First-principles data

formula	space group	case	theory	remark	result
(010) WOSe3 surface	C2/c	-	r2SCAN+rVV10	-	VBM depth below vacuum 6.11 eV
Si: the Si(001) surface with 1 C, 3 O and 2 H added, structure d3628c	-	-	r2SCAN	-	E_rel (start = 0) -0.64 eV
GdTeI	Pmmn	-	r2SCAN+rVV10	-	exfoliation energy 13.4 meV Å⁻²
bcc hafnium	-	-	PBE	-	E_form 0.18 eV atom⁻¹
defect chalcopyrite HgAl2Te4	-	-	r2SCAN+rVV10	-	average volume per atom 32.1 Å³/atom
ScOF (scandium oxyfluoride)	R-3m	-	r2SCAN+rVV10	-	D_calc 4.13 g/cc; E_hull (compound itself excluded from the hull) 67 meV per atom; cohesive energy per atom 6.71 eV atom⁻¹
phoenicochroite (basic lead chromate)	-	(11-1) surface plane, without spin polarization	r2SCAN+rVV10	-	surface energy σ 0.47 J m⁻²
B2 YZn	Pm-3m	-	r2SCAN+rVV10	-	net magnetization 0.00 μB/atom
(041) Zr3Ni2 surface	Cmmm	without spin polarization	r2SCAN	-	surface energy σ 1.79 J m⁻²
Hf2Pb2B	P-3m1	-	r2SCAN	-	theoretical electronic band gap 0.00 eV
(110) La2Sb surface	Pnnm	-	PBE	-	electron work function 2.32 eV
ZrGa3	I4/mmm	-	r2SCAN	-	incompressibility 109 GPa
SiH2(NMe2)2, 250 °C	-	-	PySCF (B3LYP, small basis)	-	TS energy on the oxide surface 0.39 eV; reaction energy on the oxide surface -0.64 eV; log₁₀ of the oxide selectivity S_oxide 6.46; common logarithm of the covered fraction of the less reactive surface -5.98
Ta-doped WS2 (10^19.5 cm⁻³) grown at 900 °C with an anion share of 0.75	-	-	HSE06 defect energies in mass action	an upper limit	decimal logarithm of the compensation charge density in cm⁻³ 12
CsKSi2H6	R-3m	-	r2SCAN+U ΔSCF, scaled to measurement	-	estimated energy of the first 4f–5d absorption band of Eu²⁺ 2.64 eV
SnCl4 (tin tetrachloride)	P21/c	(100) surface plane	r2SCAN+rVV10	-	surface energy σ 0.11 J m⁻²
Pa2Mo	I4/mcm	(101) surface	r2SCAN+rVV10	-	electron work function 3.67 eV
SiC (polytype 4H, dopant Al, dopant concentration 10^20.3/cm³, growth temp. 2200 °C, anion share 1)	-	-	HSE06 defect energies in mass action	-	log10 of the free hole concentration p in cm⁻³ 19.38; common logarithm of the solubility per cubic centimeter 20.30; supersaturation of the dopant -0.000527 eV
GaP, doped with 10^19.7 cm⁻³ Zn, grown at 600 °C with anion share 0.6	-	-	VASP (PBEsol with hybrid band edges)	-	log10 of the free hole concentration p in cm⁻³ 18.49; decimal logarithm of the compensation charge density in cm⁻³ 19.2; supersaturation of the dopant 0.160 eV
Tl3PaSe4	I-43m	-	r2SCAN+rVV10	-	E_form -0.74 eV atom⁻¹
BaCu4Se3	P4/mmm	-	HSE06	-	theoretical electronic band gap 0.89 eV
KLaSbH	P4/nmm	-	r2SCAN+rVV10	-	average volume per atom 28.2 Å³/atom
crystal of BP with beryllium doping of 10^16.5 per cm³, thermally annealed at 1100 °C following 1100 °C growth at anion share 1 under hydrogen at 10^−2 bar	-	-	VASP (PBEsol)	-	log10 of the free hole concentration p in cm⁻³ 16.45; acceptor binding energy 0.0710 eV; decimal logarithm of the compensation charge density in cm⁻³ 15.29; supersaturation of the dopant -0.652 eV
Cs2Pt5GaP2	I4/mmm	without spin polarization	r2SCAN+rVV10	-	theoretical electronic band gap 0.00 eV